Relaxed structures from a DFT study of these cases:
- an O vacancy with added 2 H near the interface of amorphous HfO2 on amorphous SiO2
- an O vacancy near the interface of amorphous HfO2 on amorphous SiO2

They can include metastable forms and reference structures, such as a clean host or a free molecule. Learned potentials proposed many of the starting structures, and made any amorphous part.

A periodic cell (H2Hf40O149Si35, charge +4), relaxed in r2SCAN:
226
Lattice="11 0 0 0 11 0 0 0 24.3671" pbc="T T T"
Si 8.156 2.421 0.174
O 7.204 3.75 0.161
Hf 3.306 10.725 0.312
O 1.345 3.111 0.452
O 0.943 8.73 0.551
O 7.225 1.27 0.944
Hf 4.381 7.588 0.903
O 9.504 2.853 1.063
O 9.189 8.873 1.102
Hf 0.067 4.505 1.226
O 6.263 8.141 1.196
Hf 10.829 10.31 1.239
O 1.602 0.355 1.384
Hf 7.357 10.1 1.395
O 8.512 6.256 1.69
O 4.058 0.864 1.964
O 3.427 9.294 2.019
Hf 2.343 2.188 2.098
O 9.216 0.242 2.259
O 0.296 6.31 2.303
O 4.254 3.321 2.474
O 3.428 6.751 2.486
Hf 5.743 1.933 2.65
O 1.729 4.184 2.742
Hf 9.561 7.716 2.827
O 0.173 9.096 2.923
O 5.999 10.653 2.92
Hf 9.403 2.074 3.021
O 0.428 1.977 3.124
O 7.492 2.958 3.053
O 7.896 8.931 3.075
O 9.839 4.244 3.157
Hf 7.806 5.034 3.237
Hf 1.723 7.803 3.23
Hf 3.824 5.033 3.555
Hf 3.864 10.52 3.601
O 5.885 5.385 3.685
O 2.606 1.083 4.039
Hf 0.313 5.15 4.287
O 8.45 6.623 4.336
O 10.901 7.264 4.508
O 5.324 1.702 4.597
O 2.118 6.083 4.59
O 2.789 8.883 4.568
Hf 6.924 9.474 4.634
O 7.535 0.429 4.935
H 6.753 1.061 4.958
Hf 1.04 1.789 5.125
O 9.816 2.094 5.173
O 3.769 3.849 5.247
O 4.948 10.04 5.261
O 6.072 7.854 5.444
O 1.201 3.78 5.497
O 7.603 4.319 5.497
O 4.331 6.18 5.628
O 8.716 9.218 5.68
O 0.218 0.029 5.865
Hf 6.365 5.925 5.901
O 10.106 5.247 6.018
Hf 9.662 7.292 6.128
Hf 4.072 8.267 6.124
Hf 9.182 0.219 6.162
Hf 4.351 2.289 6.324
Hf 2.643 5.152 6.537
H 5.125 10.801 6.524
Hf 9.073 3.513 6.626
O 2.423 1.637 6.693
O 7.952 6.674 7.06
O 8.137 1.663 7.165
O 0.286 8.014 7.152
O 5.09 0.445 7.307
O 3.052 7.009 7.444
O 2.694 9.794 7.386
Hf 0.722 9.981 7.535
O 5.741 2.914 7.676
O 10.962 3.02 7.886
O 3.333 3.742 7.903
O 5.021 8.753 7.879
O 9.616 10.449 7.921
O 1.159 5.462 7.967
O 5.754 5.754 8.042
O 8.723 4.196 8.505
Hf 6.663 1.233 8.574
Hf 1.785 2.226 8.589
Hf 1.585 7.325 8.8
O 0.791 0.508 8.893
Hf 7.782 6.078 8.986
Hf 3.964 10.261 8.982
Hf 10.764 4.593 9.225
Hf 4.979 4.088 9.302
O 9.766 6.467 9.264
O 3.466 1.275 9.374
Hf 4.86 7.359 9.35
O 0.399 8.937 9.524
O 3.125 8.463 9.64
O 6.059 10.522 9.589
O 6.901 7.676 9.738
O 8.393 1.357 9.756
O 3.752 5.784 9.928
Hf 9.925 10.951 9.91
O 5.952 2.326 10.14
O 1.298 3.472 10.244
O 6.766 4.756 10.233
O 1.025 6.223 10.486
O 9.015 9.294 10.69
Hf 7.931 3.133 10.756
Hf 10.37 7.691 10.913
O 3.878 3.621 11.02
O 9.819 3.791 10.954
Hf 7.002 9.354 11.081
O 5.069 8.331 11.239
O 3.805 10.555 11.222
O 10.696 0.917 11.354
Hf 4.089 1.64 11.435
Hf 2.532 5.08 11.545
O 8.923 6.653 11.856
Hf 0.216 2.655 12.013
O 7.36 10.993 12.074
Si 4.134 9.288 12.198
O 2.287 1.866 12.336
O 7.747 2.547 12.56
O 0.352 7.879 12.559
O 5.366 1.527 12.874
O 1.066 4.374 12.991
O 3.488 5.919 13.009
O 7.255 8.22 12.967
O 2.919 8.675 13.039
Si 6.95 1.21 13.064
Si 8.384 7.047 13.319
O 5.258 9.744 13.309
Si 1.836 1.422 13.895
O 0.32 1.946 13.861
O 1.99 10.852 13.98
O 7.713 5.844 14.138
Si 0.063 7.629 14.134
O 9.684 4.192 14.228
Si 6.153 8.678 14.158
O 9.454 7.797 14.274
Si 4.33 6.038 14.397
O 5.347 7.322 14.38
Si 2.314 9.353 14.412
Si 0.268 4.599 14.476
O 7.392 0.88 14.562
O 5.084 4.613 14.588
O 0.471 6.177 14.663
O 2.84 2.169 14.877
O 0.954 8.688 14.942
Si 8.422 4.756 15.135
O 7.039 9.38 15.297
O 3.429 9.301 15.569
O 7.247 3.793 15.716
O 0.734 3.886 15.828
O 3.485 6.293 15.762
Si 7.665 10.85 15.761
Si 5.63 3.906 15.961
O 9.218 10.923 16.227
O 4.982 2.446 16.25
Si 3.434 1.998 16.384
O 9.159 5.449 16.389
O 3.12 0.506 16.882
O 0.333 1.419 16.865
O 6.829 0.291 17.052
Si 0.928 2.934 17.129
Si 3.386 9.939 17.068
O 5.102 4.822 17.205
Si 4.229 6.202 17.218
O 2.532 2.922 17.359
O 5.343 7.356 17.448
Si 10.028 0.63 17.46
O 4.784 9.839 17.788
Si 8.957 5.697 17.975
O 2.38 9.071 17.982
O 7.658 6.562 18.2
Si 6.198 10.389 18.214
O 9.189 1.775 18.275
O 3.122 6.477 18.366
O 0.19 3.48 18.462
O 10.235 6.485 18.548
O 7.065 9.059 18.539
Si 6.487 7.543 18.583
O 10.345 10.499 18.584
O 8.716 4.305 18.749
Si 9.726 3.096 19.056
Si 2.611 7.87 19.058
O 6.035 0.306 19.508
O 1.229 7.604 19.786
Si 10.704 7.171 19.92
O 5.96 7.158 20.074
Si 9.895 10.128 20.1
O 3.648 8.351 20.228
O 9.857 8.519 20.277
O 8.454 10.744 20.509
Si 7.069 0.551 20.695
O 9.766 2.899 20.683
O 7.292 2.135 20.817
O 10.586 6.082 21.142
Si 4.768 7.561 21.084
O 10.979 10.796 21.126
Si 8.455 2.889 21.624
O 4.065 6.259 21.753
O 6.314 0.076 22.043
O 7.91 4.351 22.055
O 5.412 8.544 22.245
Si 0.52 0.287 22.542
O 1.164 1.787 22.479
O 1.155 7.437 22.645
Si 10.812 6.472 22.692
O 2.725 4.053 22.764
O 5.296 4.155 22.763
Si 3.984 5.108 22.894
O 8.666 2.086 23.049
Si 6.086 9.819 22.975
O 1.809 10.243 22.952
Si 6.777 4.617 23.181
O 9.533 7.29 23.192
Si 2.143 2.688 23.406
Si 1.699 8.645 23.51
O 6.762 6.167 23.562
O 7.496 9.409 23.708
O 10.523 0.06 23.784
O 0.005 5.295 23.82
O 3.281 8.613 23.901
O 3.238 1.695 24.091
O 3.988 5.886 24.328
Hf 8.002 7.454 24.333
O 5.274 10.34 24.311

A periodic cell (H2Hf40O149Si35, charge +2), relaxed in r2SCAN:
226
Lattice="11 0 0 0 11 0 0 0 24.3671" pbc="T T T"
Hf 8.03 7.485 0.058
Si 8.169 2.455 0.214
O 7.246 3.804 0.162
Hf 3.333 10.772 0.264
O 1.465 3.101 0.465
O 0.972 8.709 0.588
Hf 4.38 7.623 0.931
O 7.198 1.318 0.957
O 9.514 2.861 1.094
O 6.263 8.161 1.219
O 9.157 8.902 1.188
Hf 10.843 10.322 1.234
O 1.61 0.389 1.315
Hf 0.114 4.469 1.264
Hf 7.345 10.165 1.442
O 8.509 6.377 1.808
O 4.018 0.919 1.924
O 3.453 9.311 1.972
O 9.242 0.278 2.11
Hf 2.309 2.181 2.2
O 0.405 6.245 2.289
O 4.231 3.347 2.52
O 3.41 6.753 2.481
Hf 5.727 1.956 2.691
O 1.695 4.123 2.798
O 5.916 10.738 2.945
O 7.449 3.052 2.977
Hf 9.4 7.934 3.035
O 0.144 9.133 2.953
O 0.384 1.913 3.143
Hf 9.324 2.033 3.09
O 9.829 4.244 3.173
Hf 7.826 5.066 3.238
Hf 1.645 7.758 3.196
O 7.812 9.132 3.17
Hf 3.861 5.076 3.59
Hf 3.835 10.503 3.567
O 5.894 5.447 3.671
O 2.606 1.085 4.051
O 7.93 0.774 4.338
Hf 0.322 5.128 4.298
O 8.328 6.639 4.44
O 10.875 7.209 4.474
O 2.79 8.853 4.519
O 5.361 1.754 4.633
O 2.127 6.079 4.615
H 7.254 1.353 4.754
Hf 6.855 9.736 4.818
Hf 1.002 1.788 5.147
O 9.885 2.185 5.219
O 3.779 3.878 5.264
O 4.853 10.123 5.297
O 8.943 9.125 5.429
O 1.226 3.789 5.536
O 7.59 4.333 5.492
O 6.1 7.994 5.502
O 4.376 6.223 5.61
Hf 6.434 6.038 5.827
O 0.21 10.989 5.753
O 10.113 5.255 6.013
Hf 9.068 0.202 6.14
Hf 9.66 7.327 6.142
Hf 4.059 8.29 6.122
Hf 4.344 2.282 6.301
Hf 2.659 5.153 6.545
Hf 9.081 3.55 6.598
H 4.999 10.819 6.608
O 2.397 1.615 6.693
O 8.145 1.724 7.096
O 7.973 6.704 7.102
O 0.314 8.002 7.147
O 4.887 0.442 7.393
O 2.677 9.71 7.388
Hf 0.709 9.996 7.395
O 3.079 6.992 7.463
O 5.759 2.849 7.637
O 10.982 3.022 7.917
O 3.34 3.71 7.905
O 4.995 8.737 7.904
O 9.639 10.384 7.864
O 1.17 5.466 7.979
O 5.77 5.728 8.046
Hf 6.691 1.093 8.394
O 8.739 4.171 8.515
Hf 1.783 2.203 8.573
O 0.8 0.463 8.809
Hf 1.574 7.351 8.779
Hf 7.766 6.022 8.987
Hf 3.922 10.234 9.01
Hf 10.774 4.585 9.231
Hf 5.012 4.017 9.273
O 9.751 6.439 9.294
Hf 4.848 7.323 9.334
O 3.396 1.237 9.427
O 0.36 8.931 9.55
O 6.008 10.462 9.605
O 8.385 1.214 9.672
O 3.104 8.424 9.674
O 6.878 7.6 9.78
Hf 9.974 10.834 9.84
O 3.769 5.736 9.934
O 5.941 2.222 10.073
O 6.783 4.656 10.216
O 1.322 3.477 10.26
O 1.033 6.224 10.485
Hf 7.94 2.996 10.644
O 8.995 9.237 10.678
O 9.815 3.72 10.925
Hf 10.367 7.657 10.918
O 3.907 3.585 11.016
Hf 6.981 9.33 11.03
O 10.709 0.889 11.265
O 5.055 8.298 11.263
O 3.778 10.526 11.258
Hf 4.128 1.613 11.408
Hf 2.542 5.042 11.497
O 8.948 6.614 11.912
Hf 0.224 2.607 11.964
O 7.343 10.922 12.099
Si 4.123 9.257 12.214
O 2.311 1.841 12.331
O 7.786 2.477 12.483
O 0.344 7.903 12.572
O 5.387 1.515 12.879
Si 6.966 1.179 13.038
O 1.03 4.345 12.974
O 3.466 5.879 13.006
O 7.244 8.197 12.971
O 2.917 8.639 13.076
Si 8.383 7.048 13.346
O 5.223 9.726 13.345
O 0.316 1.9 13.827
Si 1.84 1.401 13.871
O 2 10.832 14.012
Si 0.055 7.627 14.136
Si 6.143 8.657 14.148
O 9.651 4.175 14.25
O 7.705 5.866 14.201
O 9.449 7.811 14.302
Si 0.243 4.579 14.442
Si 4.309 6.023 14.383
O 5.33 7.303 14.382
Si 2.317 9.331 14.438
O 7.41 0.881 14.551
O 5.07 4.604 14.6
O 0.44 6.159 14.646
O 2.818 2.156 14.882
O 0.958 8.659 14.971
Si 8.413 4.755 15.165
O 7.023 9.365 15.294
O 3.418 9.287 15.616
O 7.231 3.796 15.747
Si 7.635 10.841 15.746
O 0.715 3.871 15.803
O 3.468 6.285 15.758
Si 5.613 3.909 15.975
O 4.953 2.456 16.275
O 9.176 10.906 16.254
Si 3.407 1.997 16.385
O 9.164 5.425 16.428
O 3.11 0.508 16.903
O 0.296 1.414 16.861
O 6.763 0.29 17.015
Si 0.891 2.932 17.108
Si 3.366 9.94 17.103
O 5.091 4.836 17.216
Si 4.223 6.22 17.207
O 2.494 2.916 17.359
O 5.343 7.373 17.421
Si 10.001 0.621 17.468
O 4.746 9.846 17.865
Si 8.942 5.688 18.005
O 2.349 9.085 18.02
O 7.646 6.568 18.2
Si 6.183 10.403 18.214
O 9.164 1.763 18.292
O 0.149 3.483 18.439
O 3.13 6.502 18.366
O 7.064 9.074 18.51
O 10.212 6.466 18.604
Si 6.478 7.561 18.565
O 10.342 10.49 18.582
O 8.68 4.295 18.777
Si 9.701 3.09 19.069
Si 2.602 7.876 19.085
O 6.07 0.331 19.503
O 1.227 7.569 19.806
Si 10.697 7.159 19.97
O 5.944 7.188 20.053
Si 9.912 10.132 20.109
O 3.635 8.364 20.252
O 9.87 8.525 20.297
O 8.47 10.745 20.512
Si 7.09 0.556 20.709
O 9.77 2.898 20.691
O 7.311 2.139 20.836
Si 4.774 7.581 21.098
O 0.005 10.818 21.102
O 10.57 6.09 21.199
Si 8.466 2.9 21.653
O 4.082 6.266 21.744
O 6.336 0.067 22.044
O 7.924 4.372 22.045
O 5.442 8.559 22.239
Si 0.518 0.282 22.546
O 1.116 1.803 22.502
O 2.751 4.057 22.743
O 1.171 7.421 22.679
O 5.328 4.195 22.772
Si 10.822 6.463 22.757
Si 3.998 5.124 22.904
O 1.795 10.227 22.945
Si 6.122 9.818 22.998
O 8.67 2.108 23.076
Si 6.81 4.662 23.19
O 9.569 7.301 23.276
Si 2.185 2.671 23.379
Si 1.715 8.639 23.539
O 6.812 6.21 23.567
O 10.498 0.004 23.75
O 7.526 9.42 23.735
O 3.322 1.618 23.839
O 0.017 5.253 23.838
O 3.307 8.628 23.877
O 3.998 5.916 24.322
O 5.307 10.349 24.32

A periodic cell (H2Hf40O149Si35, charge +2), relaxed in r2SCAN:
226
Lattice="11 0 0 0 11 0 0 0 24.3671" pbc="T T T"
O 7.047 3.671 0.108
Si 8.015 2.36 0.191
Hf 8.033 7.334 0.157
Hf 3.331 10.746 0.24
O 1.198 3.272 0.606
O 0.862 8.722 0.698
O 7.054 1.234 0.927
Hf 4.335 7.583 0.888
O 9.312 2.771 1.133
Hf 10.602 4.593 1.169
O 6.241 8.02 1.187
O 1.674 0.255 1.349
O 9.059 8.704 1.406
Hf 7.256 10.071 1.407
Hf 10.837 10.416 1.473
O 8.717 5.85 1.574
O 4.026 0.887 1.89
O 3.504 9.291 1.883
O 8.974 0.093 2.102
Hf 2.275 2.108 2.069
O 0.641 5.847 2.326
O 4.152 3.388 2.523
O 3.439 6.708 2.486
Hf 5.65 1.966 2.694
O 5.885 10.773 2.931
O 0.116 1.315 2.977
O 7.377 2.993 3.025
Hf 9.211 1.853 3.138
O 0.162 9.113 3.09
Hf 1.621 7.609 3.223
O 7.469 8.98 3.215
O 9.809 4.075 3.289
Hf 7.912 4.953 3.254
O 1.489 3.415 3.437
Hf 9.323 8.222 3.392
Hf 3.745 10.456 3.508
Hf 4.016 5.099 3.674
O 5.991 5.48 3.675
O 2.557 1.004 3.932
Hf 0.377 4.944 4.367
O 8.351 6.627 4.412
O 10.883 7.066 4.435
O 8.09 0.519 4.506
O 2.776 8.752 4.461
O 5.306 1.718 4.611
O 2.175 5.97 4.597
Hf 6.737 9.974 4.695
Hf 1.16 1.945 5.02
O 9.995 2.216 5.245
O 4.771 10.147 5.193
O 3.899 3.905 5.339
O 9.127 9.134 5.319
O 7.625 4.365 5.53
O 6.173 8.133 5.484
O 4.468 6.302 5.573
O 0.39 0.096 5.798
O 1.287 3.849 5.85
Hf 6.534 6.171 5.754
Hf 9.385 0.249 6.023
O 10.131 5.206 6.089
Hf 4.125 8.372 6.103
Hf 9.824 7.21 6.231
Hf 4.491 2.232 6.349
O 2.498 1.67 6.636
Hf 2.763 5.172 6.583
Hf 9.021 3.494 6.661
H 7.399 9.971 7.039
O 8.191 1.591 7.067
O 8.039 6.806 7.09
O 0.462 7.992 7.118
H 6.713 9.666 7.226
O 2.804 9.795 7.326
Hf 0.841 10.001 7.429
O 5.093 0.563 7.478
O 3.173 7.049 7.455
O 5.894 3.011 7.667
O 9.715 10.357 7.788
O 5.126 8.811 7.875
O 10.938 3.022 8.01
O 3.418 3.749 7.969
O 1.263 5.488 8.034
O 5.828 5.831 8.09
Hf 6.702 1.258 8.495
Hf 1.835 2.291 8.505
O 8.722 4.215 8.54
O 0.855 0.52 8.766
Hf 1.713 7.364 8.828
Hf 4.065 10.382 8.922
Hf 7.802 6.103 8.994
Hf 10.813 4.633 9.228
O 9.81 6.51 9.217
Hf 5.06 4.14 9.286
Hf 4.92 7.43 9.341
O 3.401 1.325 9.441
O 0.473 8.953 9.485
O 3.211 8.554 9.626
O 6.132 10.552 9.628
O 8.47 1.359 9.714
O 6.963 7.714 9.762
Hf 10.014 10.986 9.775
O 3.771 5.864 9.93
O 5.991 2.34 10.115
O 1.371 3.539 10.255
O 6.829 4.78 10.28
O 1.066 6.289 10.514
O 9.082 9.367 10.625
Hf 7.981 3.128 10.719
Hf 10.416 7.749 10.856
O 3.962 3.691 11.031
O 9.864 3.814 10.956
Hf 7.073 9.409 11.052
O 10.812 0.931 11.238
O 3.896 10.623 11.235
O 5.136 8.377 11.267
Hf 4.151 1.702 11.421
Hf 2.575 5.114 11.511
O 8.952 6.72 11.822
Hf 0.278 2.666 11.943
O 7.403 10.99 12.148
Si 4.189 9.347 12.193
O 2.352 1.918 12.345
O 7.82 2.548 12.539
O 0.349 7.957 12.536
O 5.422 1.581 12.886
O 1.083 4.391 12.983
O 3.502 5.967 13.011
O 7.274 8.258 12.974
O 2.94 8.737 13.002
Si 6.997 1.243 13.083
Si 8.403 7.083 13.286
O 5.255 9.783 13.372
O 0.337 1.977 13.816
Si 1.857 1.47 13.876
O 1.995 10.9 13.99
O 7.73 5.867 14.095
Si 0.073 7.662 14.099
O 9.692 4.216 14.249
Si 6.18 8.713 14.164
O 9.466 7.814 14.268
Si 0.282 4.622 14.448
Si 4.344 6.082 14.389
O 5.381 7.351 14.411
Si 2.319 9.391 14.373
O 7.418 0.938 14.605
O 5.084 4.649 14.593
O 0.481 6.207 14.624
O 2.83 2.217 14.894
O 0.967 8.714 14.915
Si 8.427 4.801 15.121
O 7.067 9.415 15.312
O 3.41 9.333 15.555
O 7.248 3.847 15.722
O 0.738 3.945 15.834
O 3.489 6.33 15.755
Si 7.686 10.883 15.783
Si 5.63 3.941 15.961
O 4.98 2.48 16.262
O 9.24 10.94 16.266
Si 3.427 2.038 16.392
O 9.141 5.522 16.377
O 3.108 0.546 16.893
O 0.331 1.482 16.858
Si 3.374 9.973 17.043
O 6.87 0.303 17.099
Si 0.925 2.994 17.133
O 5.091 4.851 17.209
Si 4.217 6.231 17.214
O 2.531 2.966 17.374
Si 10.039 0.695 17.475
O 5.332 7.376 17.47
O 4.793 9.864 17.714
Si 8.964 5.766 17.962
O 2.381 9.112 17.98
O 9.171 1.846 18.247
O 7.662 6.617 18.218
Si 6.177 10.406 18.229
O 3.097 6.507 18.352
O 0.187 3.515 18.483
O 10.244 6.568 18.516
Si 6.459 7.549 18.62
O 7.011 9.073 18.615
O 10.416 10.629 18.646
O 8.732 4.376 18.743
Si 9.708 3.147 19.064
Si 2.611 7.907 19.053
O 5.956 0.319 19.521
O 1.236 7.643 19.798
Si 10.694 7.25 19.901
O 5.923 7.103 20.089
Si 9.892 10.219 20.131
O 3.673 8.386 20.199
O 9.868 8.608 20.239
O 8.415 10.797 20.425
Si 7.016 0.544 20.697
O 9.686 2.915 20.684
O 7.21 2.126 20.847
O 10.502 6.177 21.116
Si 4.73 7.542 21.092
O 10.864 10.874 21.263
Si 8.382 2.884 21.647
O 3.939 6.268 21.711
O 7.822 4.344 22.05
O 6.34 10.973 22.042
O 5.404 8.476 22.266
Si 0.39 0.323 22.709
O 0.965 1.857 22.659
O 5.194 4.202 22.7
Si 10.648 6.568 22.679
O 1.008 7.504 22.719
O 2.579 4.102 22.793
Si 3.869 5.129 22.875
Si 6.14 9.719 22.996
O 1.698 10.28 23.043
O 8.599 2.071 23.062
Si 6.68 4.61 23.177
O 9.395 7.43 23.152
Si 1.957 2.803 23.537
O 6.749 6.136 23.625
Si 1.58 8.674 23.632
O 10.739 5.32 23.734
O 7.52 9.329 23.773
O 3.192 8.62 23.87
O 10.435 0.033 23.963
O 3.082 1.809 24.172
O 3.903 5.904 24.291
O 5.293 10.269 24.297

A periodic cell (H2Hf40O149Si35, charge +4), relaxed in r2SCAN:
226
Lattice="11 0 0 0 11 0 0 0 24.3671" pbc="T T T"
Si 8.152 2.428 0.199
O 7.199 3.757 0.167
Hf 3.302 10.694 0.278
O 1.316 3.055 0.449
O 0.949 8.686 0.557
O 7.139 1.293 0.914
Hf 4.378 7.558 0.896
O 9.46 2.809 1.143
O 9.175 8.815 1.113
O 6.259 8.118 1.183
Hf 10.819 10.277 1.217
Hf 0.007 4.42 1.258
O 1.599 0.309 1.374
Hf 7.366 10.081 1.372
O 8.505 6.214 1.702
O 4.022 0.856 1.943
O 3.455 9.273 1.986
O 9.16 0.207 2.085
Hf 2.284 2.14 2.113
O 0.246 6.253 2.336
Hf 5.747 1.919 2.503
O 4.238 3.306 2.466
O 3.396 6.718 2.47
O 1.628 4.09 2.762
Hf 9.531 7.691 2.843
O 0.15 9.065 2.92
O 5.993 10.73 2.895
O 7.443 2.949 3.014
O 7.849 8.916 3.083
O 0.35 1.824 3.16
Hf 9.288 1.923 3.153
O 9.8 4.16 3.236
Hf 7.816 4.989 3.24
Hf 1.694 7.758 3.235
Hf 3.862 5.024 3.55
Hf 3.841 10.495 3.564
O 5.886 5.404 3.661
O 2.652 1.108 4.056
Hf 0.28 5.121 4.311
O 8.424 6.607 4.358
O 7.974 0.518 4.543
O 10.893 7.249 4.524
O 2.807 8.871 4.536
O 5.458 1.817 4.641
O 2.117 6.058 4.576
Hf 6.988 9.668 4.611
H 6.353 1.502 4.898
Hf 1.055 1.812 5.14
O 4.962 10.127 5.227
O 9.895 2.176 5.274
O 3.797 3.866 5.252
O 6.116 7.965 5.402
O 1.226 3.8 5.528
O 7.585 4.334 5.486
O 4.369 6.231 5.61
O 8.713 9.242 5.731
Hf 6.41 6.029 5.827
O 0.251 0.047 5.869
Hf 9.219 0.273 6.133
O 10.095 5.256 6.057
Hf 9.663 7.33 6.148
Hf 4.117 8.318 6.104
Hf 4.314 2.373 6.444
Hf 2.656 5.2 6.521
H 5.105 10.87 6.499
Hf 9.037 3.549 6.642
O 2.415 1.666 6.734
O 8.066 1.648 7.109
O 7.958 6.699 7.066
O 0.304 8.031 7.154
O 5.093 0.504 7.29
O 3.059 7.06 7.41
O 2.706 9.844 7.375
Hf 0.724 9.998 7.548
O 5.758 2.962 7.73
O 10.955 3.036 7.936
O 3.358 3.769 7.889
O 5.033 8.799 7.87
O 9.648 10.479 7.931
O 1.19 5.475 7.97
O 5.762 5.804 8.058
O 8.707 4.21 8.536
Hf 6.666 1.257 8.594
Hf 1.763 2.244 8.624
Hf 1.607 7.341 8.798
O 0.818 0.515 8.926
Hf 7.778 6.106 8.989
Hf 3.959 10.296 8.974
Hf 10.77 4.626 9.236
O 9.771 6.496 9.247
Hf 4.996 4.141 9.333
Hf 4.873 7.395 9.334
O 3.489 1.319 9.372
O 0.418 8.94 9.528
O 3.134 8.498 9.627
O 6.058 10.551 9.588
O 8.402 1.399 9.74
O 6.91 7.715 9.734
O 3.742 5.828 9.924
Hf 9.92 10.98 9.909
O 5.963 2.36 10.17
O 1.309 3.507 10.267
O 6.766 4.8 10.261
O 1.021 6.238 10.479
O 9.024 9.319 10.694
Hf 7.94 3.171 10.761
Hf 10.377 7.709 10.905
O 3.886 3.66 11.035
O 9.829 3.831 10.965
Hf 7.006 9.376 11.084
O 5.072 8.357 11.232
O 3.809 10.586 11.223
O 10.695 0.962 11.345
Hf 4.104 1.673 11.44
Hf 2.53 5.109 11.551
O 8.918 6.667 11.834
Hf 0.217 2.686 12.03
O 7.371 0.02 12.066
Si 4.138 9.314 12.193
O 2.295 1.892 12.339
O 7.766 2.569 12.562
O 0.365 7.856 12.555
O 5.379 1.55 12.88
O 1.078 4.398 13.012
O 3.491 5.943 13.014
O 7.257 8.229 12.956
O 2.925 8.695 13.033
Si 6.964 1.233 13.063
Si 8.386 7.052 13.302
O 5.267 9.759 13.305
Si 1.846 1.437 13.894
O 0.328 1.957 13.869
O 2.005 10.868 13.978
O 7.718 5.845 14.12
Si 0.066 7.632 14.132
O 9.696 4.203 14.233
Si 6.159 8.688 14.151
O 9.456 7.8 14.258
Si 4.337 6.05 14.399
O 5.355 7.333 14.381
Si 2.317 9.366 14.408
Si 0.278 4.612 14.497
O 7.404 0.89 14.559
O 5.085 4.622 14.586
O 0.474 6.191 14.695
O 2.845 2.179 14.885
O 0.949 8.708 14.927
Si 8.424 4.764 15.129
O 7.05 9.385 15.287
O 3.422 9.3 15.574
O 7.249 3.797 15.703
O 0.733 3.888 15.847
O 3.494 6.301 15.766
Si 7.671 10.855 15.755
Si 5.634 3.907 15.956
O 4.989 2.446 16.248
O 9.222 10.926 16.222
Si 3.442 1.997 16.389
O 9.145 5.462 16.388
O 3.133 0.504 16.886
O 0.341 1.409 16.873
O 6.827 0.283 17.044
Si 0.933 2.926 17.141
Si 3.387 9.934 17.075
O 5.107 4.817 17.204
Si 4.242 6.202 17.221
O 2.538 2.916 17.369
O 5.368 7.345 17.444
Si 10.037 0.613 17.463
O 4.786 9.825 17.793
Si 8.964 5.679 17.981
O 2.381 9.069 17.995
O 7.679 6.555 18.242
Si 6.203 10.38 18.209
O 9.203 1.746 18.299
O 3.138 6.479 18.37
O 0.197 3.462 18.478
O 7.072 9.052 18.541
O 10.256 6.441 18.558
Si 6.497 7.535 18.592
O 10.345 10.459 18.566
O 8.717 4.275 18.734
Si 9.732 3.078 19.067
Si 2.612 7.864 19.068
O 6.052 0.304 19.5
O 1.234 7.579 19.797
Si 10.711 7.133 19.933
O 5.952 7.146 20.075
Si 9.901 10.088 20.084
O 3.643 8.341 20.245
O 9.857 8.48 20.272
O 8.467 10.715 20.506
Si 7.085 0.525 20.692
O 9.77 2.895 20.696
O 7.309 2.105 20.841
Si 4.762 7.537 21.09
O 10.999 10.755 21.096
O 10.588 6.043 21.156
Si 8.463 2.875 21.643
O 4.059 6.229 21.751
O 6.321 0.039 22.03
O 7.898 4.335 22.056
O 5.414 8.511 22.255
Si 0.525 0.239 22.519
O 1.149 1.747 22.467
Si 10.802 6.414 22.714
O 1.154 7.37 22.67
O 2.704 4.025 22.768
O 5.282 4.124 22.765
Si 3.968 5.077 22.894
O 1.81 10.192 22.94
Si 6.091 9.789 22.969
O 8.685 2.093 23.08
Si 6.761 4.602 23.175
O 9.526 7.249 23.198
Si 2.123 2.652 23.399
O 6.738 6.153 23.549
Si 1.698 8.594 23.513
O 7.504 9.384 23.704
O 10.964 5.236 23.849
O 10.523 10.994 23.751
O 3.285 8.575 23.887
O 3.23 1.652 24.047
O 3.978 5.852 24.328
Hf 7.994 7.417 24.338
O 5.278 10.323 24.3
